DFT results

Calculations on the barium hafnium titanium oxide Ba3HfTiO7 [No. 107] with r2SCAN yield a CBM effective mass of 0.75 m0.